DFT results

SOGGA gives AsCaIZn (R3̄m, #166) (strained +5.4% in shear between [11̄00] and [0001]) a hole effective mass (harmonic mean over directions) of 0.272 m_e.
r²SCAN gives B₆Hf₂V (P6/mmm, #191) a DOS within ~0.2 eV of E_F of 0.352 states/eV per atom, a G_Hill of 228.0 GPa, an E_VRH of 531.2 GPa, an elastic stiffness coefficient c11 of 615.5 GPa, an elastic stiffness coefficient c12 of 79.62 GPa and an elastic stiffness coefficient c13 of 148.2 GPa.
PET-OMAD-S (machine-learned potential) gives CaO₂Zn (Pmmn, #59) (ε_biax = +2.4% in the (001) plane) an elastic strain energy of 10.80 meV per atom and an average in-plane stress (σ_xx + σ_yy)/2 (tensile > 0) of 6.107 GPa.
HSE gives CoCu₃Ni (Imm2, #44) a calculated bandgap energy of 0.00 eV.